Computed values

TaRe in Pm-3m by r2SCAN -> E_form -0.51 eV per atom
Na2HgSiSe4 in I-42m by r2SCAN+rVV10 -> volume 23.6 Å^3/atom
NaZr5Te10 in P-1 by r2SCAN+rVV10 -> volume 31.8 Å^3/atom
Ca3Mg2Au2P4 in P-3m1 by HSE06 -> computed energy gap 0.15 eV
ordered Ga0.2Al0.8Sb in Imm2 by the study of doping limits (r2SCAN, against HSE06's band edges) -> EC − EF at the n-type doping limit 0.01 eV, Fermi-level limit for hole doping, measured upward from the top of the valence band -0.56 eV, minimum of the electron and hole doping limits -0.56 eV
Pb8Ge7SiF48 in P-1 by PBE0 -> computed energy gap 7.58 eV
rutile chromium(IV) oxide by r2SCAN+U -> E_form -2.08 eV per atom; vs experiment: formation enthalpy = -598 kJ/mol (298 K)
In5Sn (010) in Cmmm by r2SCAN -> work function Φ 4.03 eV
gallium sesquitelluride in Cc by vdW-DF3-opt2 -> calculated density 5.51 g/cm^3, energy relative to competing phases -5 meV per atom; vs experiment: Ga2Te3 (cubic, F-43m): density = 5.57 g/cm³ (298 K)
Li2B in P-3m1 by r2SCAN -> E_form -0.12 eV per atom
Th6Mn23-type Hf6Co23 by r2SCAN+rVV10 -> calculated density 10.96 g/cm^3, energy relative to competing phases -26 meV per atom, E_coh 5.56 eV per atom, total density of states (TDOS) at EF 0.70 per eV per atom
Ba2CrMoO6 in I4/mmm by r2SCAN+U -> E_form -2.70 eV per atom